First-principles data

compound & space group & method & result \\
\hline
Sr$_2$AuZn$_3$ & Fmmm, #69 & DFT-r2SCAN & bulk modulus 44 GPa \\
MnCoB$_3$ & Cmcm, #63 & DFT-r2SCAN & volume 7.7 Å³ per atom \\
Sc4AlC2Bi & P-6m2 & DFT-r2SCAN & field gradient Vzz (Bi) -81.2 ×10²¹ V/m²; field gradient's asymmetry (Bi) 0.00; quadrupole coupling size (Bi) 829 MHz; highest NQR line (Bi) 138 MHz \\
Cs$_3$CmF$_6$ & P2$_1$/c, #14 & DFT-r2SCAN & net moment 7 μB per formula unit; magnetisation 0.33 T \\
Ge(BF$_4$)$_2$ & C2, #5 & r2SCAN+rVV10 & nearest neighbours (B–F) 1.36 Å; nearest neighbours (Ge–F) 2.01 Å \\
Bi$_2$InRhO$_6$ & P2$_1$/c, #14 & DFT-r2SCAN & electron effective mass 0.83 electron masses \\
La$_6$Al$_2$CO & Fm$\bar{3}$m, #225 & DFT-r2SCAN & mean Bader charge (La) 1.21 e; mean Bader charge (Al) -1.86 e; mean Bader charge (C) -2.07 e; mean Bader charge (O) -1.48 e \\
UMn$_2$Ge$_2$ & I4/mmm, #139 & DFT-r2SCAN & formation energy -0.41 eV per atom \\